Task: estimate the r2SCAN result for Be2CdHgS4 (I-4).
Answer: directional harmonic mean hole mass ⟨1/m_h*⟩⁻¹ 0.549 mₑ